formula  system  method  remark  result
amorphous indium gallium zinc oxide with an atomic ratio of In:Ga:Zn = 1:3:2  In atom (bonded to 5 O; 2.63 Å from the defect) at interstitial H (charge +1; as a hydroxyl; nearest metals Ga at 2.4 Å, In at 2.6 Å, Ga at 2.7 Å, Zn at 2.9 Å and Ga at 3.2 Å)  r2SCAN  not checked against measurements; a learned potential made the glass; without the cell's charged background, about 0.2 eV higher per unit of positive charge; with the core hole its sign may differ  In 1s XPS binding energy shift (initial-state approximation) referenced to the mean of all In sites in the defect-free film 0.14 eV; In 1s binding energy shift in the initial-state approximation, relative to the same atom without the defect 0.17 eV
wurtzite ZnO, clean (10-10) surface  ordered monolayer of the phosphonic acid C11H25O4P (R-PO(OH)2 → RPO3H* + H*, R = 11-hydroxyundecyl, H* on a surface anion)  optB88-vdW on rev-vdW-DF2 geometries  this kind of calculation missed its lab check; at one density or more, a proton has passed between the heads, so the equation gives their average form; at one density or more, protons moved, so the layer isn't quite the equation's product  coverage Γ of lowest E per molecule (tested at 2.39, 2.98 and 3.98) 2.98 molecules/nm²
gaseous CoFCl(tmeda)  name: chlorofluoro(tetramethylethylenediamine)cobalt  binary-encounter-Bethe (BEB) theory on Hartree-Fock orbitals with an ωB97M-V threshold  not checked against measurements  electron-impact ionization rate constant (Maxwellian EEDF, Te = 2 eV) 3.9e-16 m³/s; electron-impact ionization rate constant (Maxwellian EEDF, Te = 3 eV) 3.4e-15 m³/s; electron-impact ionization rate constant (Maxwellian EEDF, Te = 5 eV) 2.5e-14 m³/s; electron-impact ionization rate constant (Maxwellian EEDF, Te = 10 eV) 1.5e-13 m³/s
isolated Si adatom on an h-BN monolayer  -  transition-state theory on PBEsol with r2SCAN+rVV10's prefactor  the same calculation in r2SCAN+rVV10 missed its lab check on barriers  jump rate per path along the easiest diffusion direction at 25 °C 2900 s⁻¹; jump rate per path along the easiest diffusion direction at 100 °C 250000 s⁻¹; jump rate per path along the easiest diffusion direction at 250 °C 4.1e+07 s⁻¹; jump rate per path along the easiest diffusion direction at 400 °C 7e+08 s⁻¹